transition-state theory on HSE06-D3(BJ)//r²SCAN+rVV10 predicts that the reaction [C4H9S]* + HfCpCl3 → Cl* + [C4H9S]Hf(C5H5)Cl2 (HfCpCl3 = trichloro(cyclopentadienyl)hafnium) at a full inhibitor layer of butanethiol (bound by BuSH + OH* → C4H9S* + H2O; 3.3 per nm²), less one molecule per cell, on amorphous HfO2 with 6.7 OH per nm² (1.19 nm² cell, gas at 10 Pa) (remark: not checked against measurements; an unconfirmed saddle; one patch of a glass that a learned potential made; with estimated vibrations) has a log10 of the rate constant of the reaction from the adsorbed state in s⁻¹ (250 °C) of -0.5.